## cation-codoped polar orthorhombic HfO2 containing Sr (6.25% of cation sites) and Nb (12.5% of cation sites), stress-free, one Hf26Nb4Sr2O64 SQS, homogeneous ferroelectric reversal, oxygen shifting across the cation planes via the Pbcm phase
r²SCAN+rVV10 results
mean anion displacement between the two polarization states, relative to the cations: 0.750 Å
path-averaged effective charge of an anion: -2.02 e